Computed values

| formula | space group | system | method | largest Cu–ligand distance in the first coordination shell [angstrom] | lattice strain perpendicular to the (001) planes [%] |
|---|---|---|---|---|---|
| Mg<sub>6</sub>CuSn intermetallic | Amm2, orthorhombic | under biaxial strain of +3% in the (001) plane | DFT (PBE) | 3.404 | -3.710 |